- AsGa3P2(100) surface [Imm2], thickness t = 3.9 Å: HSE06@PBE ionization potential (IP) 5.9 eV
- orthorhombic lead(II) oxide, two-dimensional crystal, 1 monolayer: rev-vdW-DF2 ionization potential (IP) 4.8 eV
- Hf3S4Se2, neutral Se antisite on the S site (site 2 of 4) in a sheet, 27-atom simulation cell: MS2 ionization potential (IP) 6.1 eV
- ordered In0.5Ga0.5N(110) surface [I-42d], thickness t = 5.1 Å: DFT-PBE ionization potential (IP) 5.2 eV
- HfSiO4 [I41/amd], (110) surface, 7.0 Å film: DFT-r2SCAN ionization potential (IP) 8.2 eV
- ordered In0.5Al0.5As0.5Sb0.5(11-20) surface [R3m], thickness t = 6.5 Å: DFT-PBEsol ionization potential (IP) 4.9 eV
- alpha-zinc chloride(110) surface, thickness t = 6.2 Å: DFT-PBE ionization potential (IP) 7.6 eV
- 2H-tungsten ditelluride, two-dimensional crystal, 3L: rev-vdW-DF2 ionization potential (IP) 4.8 eV
- ordered NaLiTe0.5Se0.5(11-20) surface [R3m], thickness t = 4.7 Å: DFT-PBEsol ionization potential (IP) 4.4 eV
- ordered In0.5Ga0.5Sb0.5As0.5(11-20) surface [R3m], thickness t = 4.3 Å: DFT (LDA) ionization potential (IP) 5.1 eV
- AlAs3GaIn, (100)-oriented film, ~8 Å slab cut parallel to {100} of the tetragonal parent structure, with Sb occupying the outermost As sites: DFT (LDA) ionization potential (IP) 4.5 eV
- ordered Ga0.75Al0.25As(010) surface [Cm], thickness t = 8.1 Å: DFT-PBEsol ionization potential (IP) 5.3 eV